DFT results

Compound, Space group, Method, Enthalpy of formation [eV/atom]
Cr2 O9 W2, R-3c, r2SCAN, -2.33